Simulation summary

When gaseous TaCl5(py) (name: pentachloro(pyridine)tantalum) is calculated with ωB97M-V//ωB97X-D3(BJ), the C 2p contribution to the orbital from which the electron is removed in vertical ionisation is 86 %, the Cl 3p contribution to the orbital from which the electron is removed in vertical ionisation is 12 % and the root-mean-square orbital radius r_rms of the electron removed by vertical ionization is 2.1 Å.